compound & space group & case & functional & remark & result \\
\hline
Cd$_{3}$Pt$_{4}$Zn & I4/mmm, no. 139 & - & r2SCAN+D3(BJ)-ATM & - & enthalpy of formation -0.4 eV atom⁻¹ \\
Ba$_{2}$PtCu & Amm2, no. 38 & - & AM05 & - & electronic density of states near the Fermi level (within about 0.2 eV) 0.679 states/eV per atom; Fermi-surface average of v$_{F}$ 4.035 10⁵ m/s \\
K3Ta2BiO9 & P-3m1 & - & vdW-DF-C09 & - & computed min. direct gap 1.758 eV \\
MgIn$_{2}$ & Cmmm, no. 65 & - & SevenNet-0 (machine-learned potential) & without LO-TO splitting & highest optical phonon frequency at Γ 151 1/cm \\
Sr$_{3}$CaO$_{4}$ & Pm$\bar{3}$m, no. 221 & +0.5% uniaxial strain along [001] & RS-DDH & - & computed electronic band gap 5.6 eV \\
LiInS2 & I41/amd & - & GGA-PBEsol & - & conduction-band effective mass 0.48 mₑ \\
K3Sc3Se2STe3 & Cm & - & r²SCAN & - & V/N 29 Å³ per atom \\
Co4N & Pm-3m & +1.5% biaxial strain in the (111) plane & r2SCAN+rVV10 & - & V/N 10 Å³ per atom \\
SrAuAg & P$\bar{6}$m2, no. 187 & - & GGA-PBEsol & - & electronic density of states near the Fermi level (within about 0.2 eV) 0.337 states/eV per atom; Fermi-surface average of v$_{F}$ 7.383 10⁵ m/s; polycrystalline shear modulus in the Voigt-Reuss-Hill approximation 18.55 GPa; isotropic Young's modulus in the Voigt–Reuss–Hill (VRH) scheme 49.73 GPa; second-order elastic constant C$_{11}$ 104.7 GPa; second-order elastic constant C$_{12}$ 74.71 GPa \\
Cu$_{2}$CoHfSe$_{4}$ & I$\bar{4}$2m, no. 121 & - & sX-LDA & - & largest atomic spin magnetic moment 2.749 Bohr magnetons \\
AgCu$_{2}$AuSn$_{2}$ & I4mm, no. 107 & +5.4% shear strain between [110] and [001] & PET-OMat-S (machine-learned potential) & doubtful: the result may have an error that comes from the set-up or the analysis & min. optical phonon freq. at Γ (imag. as negative) 46.45 1/cm \\
Ag$_{2}$RbPS$_{4}$ & I$\bar{4}$2m, no. 121 & - & r²SCAN & - & theoretical density 4.095 g/cm^3; average nearest-neighbor distance 2.346 Å; unit cell dimension a 6.674 Å; unit-cell parameter c 8.383 Å; mean distance between the silver site and the 4 closest atoms 2.622 Å \\
GaBP$_{2}$ & P3m1, no. 156 & - & GGA-PBEsol & doubtful: the gap is so narrow that the bands may be inverted & conduction-band effective mass 0.32 mₑ \\
B2 NiAl & - & +3% shear strain between [110] and [001] & EAM (force field) & - & elastic strain energy 3.882 meV/atom; shear stress τ 3.653 GPa \\
HfMo & Fd-3m & - & GGA-PBEsol & - & electronic density of states near the Fermi level (within about 0.2 eV) 1.207 states/eV per atom; Fermi-surface average of v$_{F}$ 5.198 10⁵ m/s \\
ScSbSe & I4/mmm & - & HSE12s & doubtful: the k-mesh, or the interpolation on it, may be too coarse & electronic density of states near the Fermi level (within about 0.2 eV) 0.045 states/eV per atom \\